Computed values

NdMnGeH (P4/nmm, #129), (102)-oriented surface, outermost layer MnH, subsurface Ge / r²SCAN / tensile surface stress averaged over directions: 0.4 N/m